Simulation summary

amorphous HfO2 with 6.7 F per nm², C atom (in CHO2; bonded to H and 2 O) of reacted HCOOH (split into CHO2 (on Hf) and H (on O)), coverage 0.84 per nm² / HSE06 ΔSCF on r2SCAN+rVV10 geometries (remark: its lab check passed, but had no case like this; one small patch, and a learned potential made the glass; the surface is metastable, as it has a lower form; other products may be lower; less sure, as electrons probably drifted into a level that the hole pulls down) / C 1s core ionization energy (relative to the vacuum level of the surface with no adsorbate, calibrated using one experimental peak) 294.41 eV
As on Ga's site near the interface of HfO2 on GaAs(110), 1.1 Å into the GaAs from interface 2, the lower (110) face of GaAs against HfO2, at a site bonded to 3 As + 1 O / DFT (r2SCAN) (remark: one site in one model; includes a wider rearrangement of the stack; the defect moves or rebonds away from this site; not converged with the cell's size; the same calculation in HSE06 missed its lab check) / effective U for charge state -1 -0.47 eV / effective U for charge state -2 0.77 eV / effective U for charge state -3 0.04 eV
surface-fluorinated monoclinic ZrO2(-111) (F areal density 18.0 nm⁻²), recoil ejection of F from the surface, kick along the outward normal to the F atom, which has 1 F-Zr bond to the surface and is outermost, 1.33 nm² cell at 0 K, one trajectory after a recoil of 7.175 eV / r2SCAN molecular dynamics / maximum restoring force on the F atom 3.93 eV/Å / fluorine height increase Δh at peak force 0.54 angstrom / off-normal flight angle at the point of F escape 15 ° / lateral kinetic energy of the F atom as it clears the surface 0.07 eV / kinetic energy of the substrate when F clears the surface 0.21 eV / largest slab-atom displacement at the moment the ejected F comes clear 0.31 angstrom
gaseous HfC10H27N3Si in the saturated vapor over solid Hf2(C6H15NSi)2(NMe2)4 (C6H15NSi has SMILES CC[Si]([N-2])(CC)CC), molecular crystal, space group P21/c, 2 formula units per primitive cell, hypothetical packing copied from the Ti analogue / r2SCAN-D4//rev-vdW-DF2 (remark: the same calculation in rev-vdW-DF2 missed its lab check on differences between like compounds; melting and decomposition are ignored; this method overstates metal-organics' vapor pressures, on average over tenfold) / mole fraction in the saturated vapor at a total pressure of 1 Torr 2.2e-31
α-AlF3 [R-3c], cobalt-for-aluminum substitution (CoAl), in the growth that favours it most, with chemical potentials relative to the elements of -3.11 eV for Co and -9.88 eV for Al / r2SCAN with HSE06 band edges (remark: an unsure finite-size correction; not checked against measurements) / defect formation energy of the -2 charge state for EF at the valence band edge 16.48 eV
rutile (O2Ti), hydrogen-aluminum pair (H(i)–Al(Ti)), charge +1, spin 1/2, about C1 symmetry, nucleus: Ti with 6 O at 1.83 to 2.16 Å, 2.14 Å from the atom with the most spin / hybrid DFT (HSE06) / p-projected spin magnetization within the atom's PAW sphere -0.003 electrons / d-orbital spin population in the atom's PAW sphere -0.015 electrons
3C-CSi, gold-for-carbon substitution (AuC), charge +1 / r2SCAN + T-matrix (remark: not checked against measurements; the defect's scattering is probably a little low; a charged defect's resonance can depend on the cell's size; rough, as its electronic state depends on the k-points) / lowest frequency of resonant phonon scattering, identified from phase shifts, sharp or broad 2.8 THz
reaction Al(CH3)3* → Al(CH3)2* + CH3* on Al-terminated RuAl(100) precovered with 2.5 Me-amd per nm², 1.61 nm² cell, Me-amd: N,N'-dimethylacetamidinate / harmonic transition-state theory on RPBE//rev-vdW-DF2 (remark: the layer rearranges into a higher form than its reference, and a lower one may exist; any barrier to entering the layer is left out) / log10 of the reactive sticking coefficient at 300 °C, neglecting site blocking by the layer -24.2